Computed values

KNa4Br5 in Immm / hybrid DFT (HSE06) / crystallographic density Dx: 3.037 g/cc / mean nearest-neighbor separation: 3.000 angstrom / lattice constant a: 4.306 angstrom / b-axis length: 6.207 angstrom / lattice parameter c: 21.71 angstrom / average distance from the Br site to its 6 nearest neighbors: 3.075 angstrom
aluminium (Al) in Pa-3, No. 205 / DFT (PBEsol) / crystallographic density Dx: 2.655 g/cc / mean nearest-neighbor separation: 2.688 angstrom / lattice constant a: 5.130 angstrom / average distance from the Al site to its 7 nearest neighbors: 2.748 angstrom [expt.: Al (fcc, Fm-3m): density 2.7 g/cm³]
Re-Co-Ni compound Re₆CoNi in P-6m2, No. 187 / DFT (r2SCAN) / crystallographic density Dx: 18.66 g/cc / mean nearest-neighbor separation: 2.609 angstrom / lattice constant a: 2.724 angstrom / lattice parameter c: 17.11 angstrom / average distance from the Re site to its 12 nearest neighbors: 2.702 angstrom
lanthanum lutetium antimonide La₅LuSb₆ in C2/m, No. 12 / DFT (r2SCAN) / crystallographic density Dx: 6.494 g/cc / mean nearest-neighbor separation: 3.189 angstrom / lattice constant a: 7.943 angstrom / b-axis length: 13.76 angstrom / lattice parameter c: 7.945 angstrom / ∠(a, c) of the conventional cell: 109.5 deg